Computed values

According to Boltzmann equation in PET-MAD, on a structure that the potential relaxed and DFT didn't, rhombohedral YSiO (R-3m) (temperature: 300) has a relative weight of the Wigner coherence term in κ_lat at 300 K (BTE with an ML interatomic potential) of 1.35 %, a fractional four-phonon scattering rate Γ4/Γ_tot of heat-carrying phonons at 300 K from the Boltzmann transport equation (BTE) using an ML interatomic potential of 4.7 %, a mean free path above which phonons carry half of the heat at 300 K (Boltzmann transport, machine-learned potential) of 25.1 nm, a 300 K lattice thermal conductivity (LTC) along a from the Peierls–Boltzmann equation using a machine-learned potential of 13.13 W m⁻¹ K⁻¹, a κph,b (300 K, MLIP + BTE) of 13.13 W m⁻¹ K⁻¹ and a lattice thermal conductivity κL in the c direction at 300 K from the phonon BTE with a machine learning interatomic potential of 4.43 W m⁻¹ K⁻¹.
According to HSE06 with spin-orbit coupling, monoclinic strontium phosphide (SrP3) (C2/m) has a signed inversion gap at the HSE06 level (positive if normal, negative if inverted) of 0.31 eV, a SOC-included electronic gap at the HSE06 level of 0.31 eV and a topological energy gap from the HSE06 hybrid functional of 0.00 eV.
According to PBEsol, cubic Ta3V2SiC (Fd-3m) has a shear elastic modulus of 125 GPa and a Young modulus of 320 GPa.
At the Boltzmann transport at a constant relaxation time (r2SCAN's bands fitted to HSE06's, with spin-orbit coupling) level, Ba2Sr4Ge3N4 (Ccce) (temperature: 300, bands: hse06) shows an intrinsic (undoped) thermoelectric power at 300 K of 154 uV/K.
According to Boltzmann transport at a constant relaxation time (r2SCAN's bands fitted to HSE06's, with spin-orbit coupling), tetragonal copper vanadium oxide (Cu3VO4) (I-42m) (temperature: 600, bands: hse06, doping: 21) has a thermoelectric power for 10²¹ holes/cm³ at 600 K assuming a constant relaxation time of 208 uV/K, a m*_cond (p = 10²¹ cm⁻³, T = 600 K) of 4.14 m_e, a hole complexity factor at 600 K and p = 10²¹ cm⁻³ of 1.4, a p-type PF_max (600 K, τ = 10 fs) of 29.4 μW/(cm K²), a peak thermoelectric power factor (PF) for holes along the most favourable axis at 600 K with a constant relaxation time of 10 fs of 29.8 μW/(cm K²) and a thermoelectric power factor (PF) anisotropy ratio, best/worst axis, with hole doping optimised for the best axis (T = 600 K) of 1.0.
At the Boltzmann equation in PET-MAD, on a structure that the potential relaxed and DFT didn't level, hexagonal calcium zinc molybdenum oxide (CaZnMo3O8) (P63mc) (temperature: 300) shows an average phonon thermal conductivity at 300 K from Boltzmann transport with an ML potential of 9.72 W m⁻¹ K⁻¹, a BTE-calculated κ_latt in the direction of easiest heat flow at 300 K (ML interatomic potential) of 11.07 W m⁻¹ K⁻¹, a lowest directional lattice thermal conductivity at 300 K from the Boltzmann transport equation with a machine-learning interatomic potential of 7.02 W m⁻¹ K⁻¹, a κL,max/κL,min at 300 K (MLIP, BTE) of 1.58, a κL,avg (300 K, isotopically pure, BTE, MLIP) of 9.95 W m⁻¹ K⁻¹ and a mean relative phonon linewidth at 300 K (BTE, machine-learning potential) of 1.20 %.
According to r2SCAN0, monoclinic platinum hafnium oxide (Pt2Hf3O10) (C2/m) has a volume per atom of 12.1 Å³/atom.
According to r2SCAN+rVV10, trigonal Sn5As2Te2 (P-3m1) has a crystallographic density Dx of 6.59 g/cm^3, a decomposition energy (negative if stable) of 29 meV atom⁻¹, a cohesion energy of 3.28 eV/atom and a DOS(EF) of 0.18 per eV per atom.
According to HSE06, orthorhombic potassium lithium oxide (KLiO) (Cmce) has a calculated direct gap Eg^dir of 4.12 eV.
According to r2SCAN, the (210) face of orthorhombic TmPdSn intermetallic (Pnma) has an E_vac − EF of 3.73 eV.
According to r2SCAN, cubic strontium rhenium oxide (Sr4Re6O19) (I23) has a crystallographic density Dx of 7.50 g/cm^3, a decomposition energy (negative if stable) of 11 meV atom⁻¹, a cohesion energy of 5.89 eV/atom and a DOS(EF) of 0.36 per eV per atom.
According to r2SCAN+U, orthorhombic manganese platinum oxide (MnPt3O6) (Cmmm) has a volume per atom of 11.4 Å³/atom.
At the r2SCAN level, triclinic magnesium zirconium tantalum nitride (Mg5ZrTa2N8) (P1) shows a bulk modulus B0 of 192 GPa.
According to r2SCAN, rhombohedral barium platinum tin phosphide (BaPt4Sn6P6) (R-3) has a crystallographic density Dx of 8.68 g/cm^3, a decomposition energy (negative if stable) of -7 meV atom⁻¹, a cohesion energy of 4.43 eV/atom and a DOS(EF) of 0.00 per eV per atom.
At the r2SCAN+rVV10 level, trigonal strontium tin telluride (Sr4SnTe5) (P-3m1) shows a crystallographic density Dx of 5.07 g/cm^3 and a cohesion energy of 4.02 eV/atom.
According to perturbation theory (r2SCAN), tetragonal NaCu2AsSe4 (I-42m) (temperature: 600, bands: hse06, carriers: holes, doping: 19) has an electronic relative permittivity εel provided to AMSET of 11.9.
At the r2SCANh level, orthorhombic beryllium phosphide (BeP) (Pbca) shows a calculated energy band gap of 1.16 eV.
At the AMSET without the carriers' screening of phonons (r2SCAN's bands fitted to HSE06's, with spin-orbit coupling) level, tetragonal Na2SrCaHg2Bi2 (I-42d) (temperature: 300, bands: hse06, carriers: holes, doping: 19) shows a S (AMSET, p = 10¹⁹ cm⁻³, T = 300 K) of 263 uV/K, a p-type PF_max (AMSET, 300 K) of 67.2 μW/(cm K²), a peak thermoelectric power factor (PF) for holes along the most favorable axis calculated with AMSET at 300 K of 75.6 μW/(cm K²), a thermoelectric power factor (PF) anisotropy ratio, best/worst axis, with hole doping optimized for the best axis (AMSET, T = 300 K) of 1.2 and a peak p-type ZT at 300 K with an assumed lattice thermal conductivity of 0.81.
According to r2SCAN, trigonal bismuth tin telluride (BiSnTe4) (P-3m1) has a magnetic moment of 0.00 μB per atom.
At the r2SCAN level, trigonal Sr8Zr2Ta19Fe19Co2Sb21S8 (P3m1) shows a volume per atom of 19.4 Å³/atom.
At the PBEsol level, the (103) surface of CaAu2Si2 (I4/mmm) shows an E_vac − EF of 4.27 eV.
At the HSE06 level, HgGa2S2 (P-3m1) shows a calculated energy band gap of 0.51 eV.
According to r2SCAN+rVV10, orthorhombic barium zinc oxide (BaZnO2) (Pbca) has a calculated energy band gap of 3.09 eV.
At the r2SCAN level, LuAP (LuAlO3) shows a formation enthalpy of -3.61 eV/atom.